Q: What does PBEsol+DMFT give for GdNiSb2 [P4/nmm]?
A: The max. long-lived d moment (PM state) is 0.073 μ_B, the largest equal-time local magnetic moment of any d shell is 0.953 μ_B and the quasiparticle mass enhancement is 1.179.

Task: estimate the PBEsol+DMFT result for TiRu2MoN4 [#164].
Answer: max. long-lived d moment (PM state) 0.447 μ_B, largest equal-time local magnetic moment of any d shell 1.731 μ_B and quasiparticle mass enhancement 1.322

Task: estimate the PBEsol+DMFT result for Ni3Co3Ga2 [#47] ((001) biaxial strain, ε = +3.6%).
Answer: max. long-lived d moment (PM state) 1.176 μ_B, largest equal-time local magnetic moment of any d shell 1.685 μ_B and quasiparticle mass enhancement 2.870

Task: estimate the PBEsol+DMFT result for Fe4CoNi2 [#42] ((001) biaxial strain, ε = +2%).
Answer: max. long-lived d moment (PM state) 2.185 μ_B and largest equal-time local magnetic moment of any d shell 2.546 μ_B

Task: estimate the PBEsol+DMFT result for HfFe5 [F-43m] (+2% biaxial strain in the (001) plane, other dimensions held).
Answer: max. long-lived d moment (PM state) 2.437 μ_B and largest equal-time local magnetic moment of any d shell 2.712 μ_B

Q: What does PBEsol+DMFT give for MnBeSe2 [#122] (remark: not the ground state)?
A: The max. long-lived d moment (PM state) is 4.816 μ_B and the largest equal-time local magnetic moment of any d shell is 4.835 μ_B.

Q: What does PBEsol+DMFT give for BaMoSbO6 [#163]?
A: The max. long-lived d moment (PM state) is 0.680 μ_B and the largest equal-time local magnetic moment of any d shell is 1.622 μ_B.

Task: estimate the PBEsol+DMFT result for BiNi2GaO6 [#146] ((11-20) biaxial strain, ε = -2.4%).
Answer: max. long-lived d moment (PM state) 1.772 μ_B and largest equal-time local magnetic moment of any d shell 1.852 μ_B